First-principles data

According to PET-OMAD-S (machine-learned potential), KHgCl3 (space group Pm-3m) has a shear modulus (Hill average) of 9.56 GPa, a Young's modulus (Hill average) of 26.23 GPa, an elastic constant C11 of 52.98 GPa, an elastic constant C12 of 24.32 GPa, an elastic constant C44 of 7.26 GPa and a Poisson's ratio (Hill average) of 0.371.